According to PET-OMat-S (machine-learned potential), FePtNi2 in Pmma, no. 51 has an average volume per atom of 12.4 Å3/atom. According to DFT-PBEsol, CdHgZnSe3 in C222, no. 21 has an average volume per atom of 26.4 Å3/atom. According to PBE+U, ScBiNi2O6 in C2, no. 5 has an average volume per atom of 11.4 Å3/atom. According to PET-MAD-S 1.6 (machine-learned potential), CdZnO2 in P3m1 has an average volume per atom of 13.9 Å3/atom. At the DFT-PBEsol level, Ti5Nb in Pmm2, no. 25 (ε_biax = -2% in the (001) plane) shows an average volume per atom of 16.3 Å3/atom. According to SevenNet-0 (machine-learned potential), SrCo2ZrO6 in P4/mmm has an average volume per atom of 10.7 Å3/atom. At the DFT-PBE level, Cs2CdHgH6 in Fm-3m, no. 225 shows an average volume per atom of 16.3 Å3/atom. According to PBE+D3(BJ), CuPt-ordered Ga2PAs has an average volume per atom of 21.6 Å3/atom. At the PBE+D3(BJ) level, Ga3SeS2 in C2/m (+0.8% biaxial strain in the (010) plane) shows an average volume per atom of 22.9 Å3/atom. At the LAK level, SnSi2 in P-3m1, no. 164 shows an average volume per atom of 25.1 Å3/atom. According to optB88-vdW, Ba2TaOsO6 in P4/mmm, no. 123 has an average volume per atom of 13.7 Å3/atom. At the PBEsol+U level, SrMgHfTiO6 in F-43m shows an average volume per atom of 12.5 Å3/atom.